Calculated properties

Compound  Symmetry  System  Theory  Remark  Result  measured
Pb6S5Te  P3m1  -  MACE-MPA-0 (machine-learned potential)  -  elastic constant C11 37.21 GPa; elastic constant C12 40.10 GPa; elastic constant C13 17.57 GPa; elastic constant C33 45.70 GPa; elastic constant C44 7.56 GPa  -
bcc Ag  -  -  MACE-MPA-0 (machine-learned potential)  -  elastic constant C11 76.10 GPa; elastic constant C12 81.15 GPa; elastic constant C44 56.60 GPa  -
PbZnSeTe  R3m  -  MACE-MPA-0 (machine-learned potential)  -  elastic constant C11 50.42 GPa; elastic constant C12 21.44 GPa; elastic constant C13 12.80 GPa; elastic constant C33 30.96 GPa; elastic constant C44 -0.03 GPa  -
CaSnO2  P4mm  -  SevenNet-l3i5+D3(BJ) (machine-learned potential)  doubtful: the cell is unstable against strain in DFT  elastic constant C11 49.34 GPa; elastic constant C12 63.70 GPa; elastic constant C13 19.98 GPa; elastic constant C33 33.67 GPa; elastic constant C44 5.25 GPa  -
LiNbCl3  P63/mmc  -  PBE  -  elastic constant C11 37.60 GPa; elastic constant C12 32.39 GPa; elastic constant C13 10.96 GPa; elastic constant C33 61.62 GPa; elastic constant C44 -1.05 GPa  -
Ba2LaTaO6  R-3  -  PBE  doubtful: the cell is unstable against strain in DFT  elastic constant C11 155.4 GPa; elastic constant C12 149.5 GPa; elastic constant C13 85.58 GPa; elastic constant C33 171.5 GPa; elastic constant C44 -22.23 GPa  -
YFeO3  R-3c  -  MACE-MPA-0 (machine-learned potential)  -  elastic constant C11 -141.2 GPa; elastic constant C12 607.5 GPa; elastic constant C13 88.18 GPa; elastic constant C33 244.0 GPa; elastic constant C44 54.18 GPa  -
Bi2O2S  I4/mmm  on the lattice of Bi2O2Se  PET-OMAD-S (machine-learned potential)  -  elastic constant C11 147.4 GPa; elastic constant C12 50.21 GPa; elastic constant C13 35.17 GPa; elastic constant C33 116.8 GPa; elastic constant C44 -16.75 GPa  -
SnO  F-43m  -  LDA  doubtful: the cell is unstable against strain in DFT  elastic constant C11 68.92 GPa; elastic constant C12 71.63 GPa; elastic constant C44 -42.28 GPa  -
fcc Fe  -  -  PBE  doubtful  elastic constant C11 335.2 GPa; elastic constant C12 150.0 GPa; Poisson's ratio (Hill average) 0.229; longitudinal speed of sound in a polycrystal 6.779 km/s  C11 154 GPa (γ (fcc), single crystal, 1428 K, adiabatic, approximate), C12 122 GPa (fcc, 1428 K); Fe (Im-3m): Poisson's ratio 0.286 (300 K); Fe (phase not stated): longitudinal speed of sound 5950 m/s (polycrystal, 293 K, isotropic, unbounded solid)
Ti  Im-3m  -  GFN1-xTB (tight binding)  doubtful: the cell is unstable against strain in DFT  elastic constant C11 107.5 GPa; elastic constant C12 153.2 GPa; elastic constant C44 93.84 GPa  -
rorisite (CaFCl)  P4/nmm  on the lattice of SrFCl  LDA  -  elastic constant C11 65.20 GPa; elastic constant C12 10.45 GPa; elastic constant C13 21.96 GPa; elastic constant C33 10.47 GPa; elastic constant C44 15.90 GPa  -